With B3LYP-D4/C-PCM, we obtain for the Al2O3 cluster model Al(OH)2(H2O)-OAl(OH)2(H2O) in the intermediate state of its Al–O bond-breaking reaction with H3PO4 in water (3 further explicit waters, etchant at 1 mol/L, a path on which the metal first binds the new group; at this point: with the bond whole and a new group other than water on the metal) a length of the Al–O bond to the leaving group of 1.905 Å.
Calculations on the reactant complex of the gas-phase reaction Al(CH3CH(CH3)O)(CH3)2 + Si(CH3)(OSiH3)3 → Al(CH3)3 + Si(OSiH3)3(OCH(CH3)2) (singlet; second reactant: a molecular model of a methyl; surface modeled: a low-k organosilicate) with ωB97X-D3(BJ) yield a distance between the Al and O atoms whose bond is broken in the reaction of 1.82 Å, an Al–O Mayer BO (bond cleaved in the reaction) of 0.66, a distance between the Si and C atoms whose bond is broken in the reaction of 1.86 Å, a Si–C Mayer BO (bond cleaved in the reaction) of 1.20, an Al-C bond distance (bond that forms during the reaction) of 3.91 Å and an Al-C Mayer bond order (bond formed by the reaction) of 0.00.
Calculations on the product complex of the gas-phase reaction Al(CH3CH(CH3)O)(CH3)2 + B(OH)(OSiH3)2 → Al(OB(OSiH3)2)(CH3)2 + CH3CH(CH3)OH (singlet; second reactant: a molecular model of boron's hydroxyl; surface modeled: silica) with ωB97X-D3(BJ) yield a distance between the Al and O atoms whose bond is broken in the reaction of 1.95 Å, an Al–O Mayer BO (bond cleaved in the reaction) of 0.52, a distance between the H and O atoms whose bond is broken in the reaction of 2.52 Å, a H–O Mayer BO (bond cleaved in the reaction) of 0.00, an Al-O bond distance (bond that forms during the reaction) of 1.77 Å and an Al-O Mayer bond order (bond formed by the reaction) of 0.89.
With B3LYP-D4/C-PCM, we obtain for the second intermediate in the aqueous cleavage of the Al-O bond of Al(OH)2(H2O)-OSi(OH)3 (a cluster model of a silicate of Al) by acetic acid (3 further explicit waters, etchant at 1 mol/L, a path on which the metal first binds the new group; at this point: with the bond whole and a new group other than water on the metal) a length of the Al–O bond to the leaving group of 1.967 Å.
With ωB97X-D3(BJ), we obtain for AlH(CH3)2 + H2O2 → Al(CH3)2(OOH) + H2 (gas-phase protonolysis) an interatomic distance R(Al-O) of the newly created bond in the first product of 1.80 Å, a MBO(Al–O) for the new bond in the first product of 1.28, a Hirshfeld partial charge on the Al atom of the first product of 0.55 e, a bond length d_H-H (new bond in product 2) of 0.76 Å and a Mayer bond order of the new H-H bond in the second product of 1.00.
With B3LYP-D4/C-PCM, we obtain for the first intermediate in the aqueous cleavage of the Al-O bond of Al(OH)2(H2O)-OSi(OH)3 (a cluster model of a silicate of Al) by HF (3 further explicit waters, etchant at 1 mol/L, a path on which the metal first binds the new group; at this point: with the bond whole and a new group other than water on the metal) a length of the Al–O bond to the leaving group of 1.730 Å, an Al–F bond distance (new bond) of 1.700 Å and an entering group–reaction centre–leaving group bond angle of 111 °.
Calculations on the transition state of the gas-phase reaction Al(CH3CH(CH3)O)(CH3)2 + cyclo[OSiH2OSiH2OSiH2] → Al(OSiH2OSiH2OSiH2OCH(CH3)2)(CH3)2 (singlet path, step 2 of 2; second reactant: a molecular model of a siloxane ring of three Si; surface modeled: silica) with ωB97X-D3(BJ) yield a distance between the Al and O atoms whose bond is broken in the reaction of 1.84 Å, an Al–O Mayer BO (bond cleaved in the reaction) of 0.60, a distance between the Si and O atoms whose bond is broken in the reaction of 1.89 Å, a Si–O Mayer BO (bond cleaved in the reaction) of 0.65, an Al-O bond distance (bond that forms during the reaction) of 1.85 Å and an Al-O Mayer bond order (bond formed by the reaction) of 0.63.
Calculations on gaseous Al(hfac) (name: (hexafluoroacetylacetonato)aluminium) with ωB97X-D3(BJ) yield an aluminum–oxygen distance (centre to ligand) of 1.948 Å and an O–Al–O angle of 86 °.
With B3LYP-D4/C-PCM, we obtain for the second activated complex formed as NH3 splits the aluminum–oxygen bond of Al(OH)2(H2O)-OAl(OH)2(H2O) (a cluster mimicking Al2O3) in aqueous solution (3 further explicit waters, etchant at 1 mol/L, a path on which the metal first binds the new group; at this point: Al-O breaks) a length of the Al–O bond to the leaving group of 2.765 Å and an imag. freq. (abs. value) of 98 cm⁻¹.
With B3LYP-D4/C-PCM, we obtain for the second intermediate in the aqueous cleavage of the Al-O bond of [Al(OH)3-OSi(OH)3]⁻ (a cluster model of a silicate of Al) by HF with H3O⁺ (3 further explicit waters, etchant at 1 mol/L, its parts already together, a path on which the metal first binds the new group; at this point: with the bond whole and a new group other than water on the metal) a length of the Al–O bond to the leaving group of 1.955 Å, an Al–F bond distance (new bond) of 1.731 Å and an entering group–reaction centre–leaving group bond angle of 91 °.
Calculations on gaseous Al(O)Me (name: methyloxoaluminium) with ωB97X-D3(BJ) yield an Al–O distance of 1.595 Å, an Al–C distance of 1.933 Å and a C–Al–O angle of 180 °.
With B3LYP-D4/C-PCM, we obtain for the first transition state in the aqueous cleavage of the Al-O bond of Al(OH)2(H2O)-OAl(OH)2(H2O) (a cluster model of Al2O3) by NH3 (3 further explicit waters, etchant at 1 mol/L, a path on which the metal first binds the new group; at this point: Al-N forms) a length of the Al–O bond to the leaving group of 1.813 Å, an imag. freq. (abs. value) of 160 cm⁻¹, a r(Al–N, forming) of 2.844 Å and a ∠(incoming group···central atom–leaving group) of 71 °.
With ωB97X-D3(BJ), we obtain for the gas-phase reaction Al(CH3CH(CH3)O)(CH3)2 + cyclo[NHSiH2NHSiH2] → Al(NHSiH2NHSiH2OCH(CH3)2)(CH3)2 (second reactant: a molecular model of a silazane ring of two Si; surface modeled: silicon nitride) a distance between the Al and O atoms of the reacting bond in the first reactant of 1.70 Å, a Mayer bond order of the reacting Al-O bond in the first reactant of 1.14 and a Hirshfeld stockholder charge of the first reactant's aluminum atom of 0.61 e.
Calculations on the product complex of the gas-phase protolysis Al(CH3CH(CH3)O)(CH3)2 + HI → Al(CH3)2I + CH3CH(CH3)OH (singlet) with ωB97X-D3(BJ) yield a distance between the Al and O atoms whose bond is broken in the reaction of 1.95 Å, an Al–O Mayer BO (bond cleaved in the reaction) of 0.50, a distance between the H and I atoms whose bond is broken in the reaction of 3.66 Å, a H–I Mayer BO (bond cleaved in the reaction) of 0.00, an Al-I bond distance (bond that forms during the reaction) of 2.54 Å and an Al-I Mayer bond order (bond formed by the reaction) of 0.95.
Calculations on the reactant complex of the gas-phase reaction Al(CH3CH(CH3)O)(CH3)2 + cyclo[CH2SiH2CH2SiH2] → Al(CH2SiH2CH2SiH2OCH(CH3)2)(CH3)2 (singlet; second reactant: a molecular model of a carbosilane ring of two Si; surface modeled: a low-k organosilicate) with ωB97X-D3(BJ) yield a distance between the Al and O atoms whose bond is broken in the reaction of 1.72 Å, an Al–O Mayer BO (bond cleaved in the reaction) of 0.99, a distance between the Si and C atoms whose bond is broken in the reaction of 1.87 Å, a Si–C Mayer BO (bond cleaved in the reaction) of 1.07, an Al-C bond distance (bond that forms during the reaction) of 3.68 Å and an Al-C Mayer bond order (bond formed by the reaction) of 0.00.
Calculations on the transition state in the aqueous cleavage of the Al-O bond of Al(OH)2(H2O)-OAl(OH)2(H2O) (a cluster model of Al2O3) by HBr (3 further explicit waters, etchant at 1 mol/L, its parts already together, direct path with no adduct; at this point: Al-Br forms and Al-O breaks) with B3LYP-D4/C-PCM yield a length of the Al–O bond to the leaving group of 2.860 Å, an imag. freq. (abs. value) of 80 cm⁻¹, a r(Al–Br, forming) of 2.412 Å and a ∠(incoming group···central atom–leaving group) of 175 °.
With ωB97X-D3(BJ), we obtain for gaseous Al(OH)3⁻ (doublet, anion of: trihydroxoaluminium) (remark: the ion is at best metastable) an aluminum–oxygen distance (centre to ligand) of 1.757 Å, an O-Al-O bond angle (min.) of 108 ° and a maximum bond angle θ(O-Al-O) of 115 °.
Calculations on the transition state of the gas-phase ligand exchange Ir(acac)(cod) + AlH3 → IrH(cod) + AlH2(acac) (singlet path, step 2 of 2; acac: acetylacetonate, cod: 1,5-cyclooctadiene) with ωB97X-D3(BJ) yield an Al-O bond distance (bond that forms during the reaction) of 1.76 Å and an Al-O Mayer bond order (bond formed by the reaction) of 0.96.
With ωB97X-D3(BJ), we obtain for gaseous Al(OH)3 (name: trihydroxoaluminium) an aluminum–oxygen distance (centre to ligand) of 1.693 Å and an O–Al–O angle of 120 °.
With B3LYP-D4/C-PCM, we obtain for the Al(OH)F(H2O)-OAl(OH)2(H2O) cluster model of Al2O3 at the second transition state of aluminum–oxygen bond scission by HF2⁻ in aqueous medium (3 further explicit waters, etchant at 1 mol/L, a path on which the metal first binds the new group; at this point: Al-F forms) a length of the Al–O bond to the leaving group of 1.865 Å, an imag. freq. (abs. value) of 132 cm⁻¹, a r(Al–F, forming) of 2.592 Å and a ∠(incoming group···central atom–leaving group) of 66 °.
Calculations on the gas-phase reaction Al(CH3)3 + Si(OCH3)(OSiH3)3 → Al(CH3O)(CH3)2 + Si(CH3)(OSiH3)3 (second reactant: a molecular model of a methoxy group; surface modeled: silica) with ωB97X-D3(BJ) yield an interatomic distance R(Al-O) of the newly created bond in the first product of 1.70 Å, a MBO(Al–O) for the new bond in the first product of 1.14, a Hirshfeld partial charge on the Al atom of the first product of 0.62 e, a Si–C internuclear separation for the new bond in the second-listed product of 1.84 Å, a MBO of the newly formed Si–C bond in product 2 of 1.22 and a partial atomic charge (Hirshfeld) of the reaction-center Si in product 2 of 0.57 e.
Calculations on gaseous Al(O2CH)3 (name: tris(formato)aluminium) with ωB97X-D3(BJ) yield an aluminum–oxygen distance (centre to ligand) of 1.931 Å, an O-Al-O bond angle (min.) of 68 ° and a maximum bond angle θ(O-Al-O) of 161 °.
Calculations on the third transition state in the aqueous cleavage of the Al-O bond of Al(OH)2(H2O)-OAl(OH)2(H2O) (a cluster model of Al2O3) by H2O2 (keeping its O-O bond) (3 further explicit waters, etchant at 1 mol/L, a path on which the metal first binds the new group; at this point: Al-O breaks) with B3LYP-D4/C-PCM yield a length of the Al–O bond to the leaving group of 2.669 Å and an imag. freq. (abs. value) of 89 cm⁻¹.
Calculations on the gas-phase reaction Al(CH3CH(CH3)O)(CH3)2 + HOSiH2OSiH2OH → Al(OSiH2OSiH2OH)(CH3)2 + CH3CH(CH3)OH (second reactant: a molecular model of a pair of neighbouring silanols; surface modeled: silica) with ωB97X-D3(BJ) (remark: the new group bends back onto the metal, which a surface may not allow) yield an interatomic distance R(Al-O) of the newly created bond in the first product of 1.75 Å, a MBO(Al–O) for the new bond in the first product of 0.94, an interatomic distance R(H-O) of the newly created bond in the first product of 0.97 Å, a MBO(H–O) for the new bond in the first product of 0.90 and a Hirshfeld partial charge on the Al atom of the first product of 0.52 e.